Calculated properties

- gallium phosphide (R-3m): DFT (PBE) ΔE relative to the ZB phase 129.4 meV atom⁻¹
- moissanite-6H (silicon carbide), initial space group P63mc, form 2: rSCAN ΔE relative to the ZB phase -0.54 meV atom⁻¹